Calculations on Co$_3$Fe$_{12}$Ni (space group Pm$\bar{3}$m, cubic) with r2SCAN yield a bulk modulus of 188 GPa.
With PET-MAD-S 1.6+D3(BJ) (machine-learned potential), we obtain for AtI$_3$N$_4$Zr$_4$ (space group Fmm2, orthorhombic) a bulk modulus of 37 GPa.
With PET-OMAD-S (machine-learned potential), we obtain for Au$_5$NbPd$_3$ (space group Imm2, orthorhombic) a bulk modulus of 179 GPa.
Calculations on Ge$_3$Ti$_4$W (space group I4/mcm, tetragonal) with PET-OMAD-S (machine-learned potential) yield a bulk modulus of 152 GPa.
With PET-OMat-S (machine-learned potential), we obtain for Al$_3$Co$_4$Ge$_4$Si (space group I$\bar{4}$2m, tetragonal) a bulk modulus of 124 GPa.
Calculations on Al$_4$FeMn (space group P4/mmm, tetragonal) with SevenNet-l3i5 (machine-learned potential) yield a bulk modulus of 144 GPa.
With PBEsol, we obtain for CrMn$_8$Ti$_6$V (space group I4/mmm, tetragonal) a bulk modulus of 217 GPa.
With MACE-MPA-0 (machine-learned potential), we obtain for CrGeO$_4$ (space group I4$_1$md, tetragonal) a bulk modulus of 187 GPa.
Calculations on NbMo2Pt (space group Ama2) with MACE-MPA-0 (machine-learned potential) yield a bulk modulus of 228 GPa.
Calculations on Cu$_2$S$_3$Sn (space group Imm2, orthorhombic) with PET-OMat-S (machine-learned potential) yield a bulk modulus of 65 GPa.
With MACE-MPA-0 (machine-learned potential), we obtain for Re$_4$ScU (space group P6$_3$mc, hexagonal) a bulk modulus of 231 GPa.
Calculations on C$_5$HfTa$_4$ (space group I4/m, tetragonal) with PET-OMat-S (machine-learned potential) yield a bulk modulus of 295 GPa.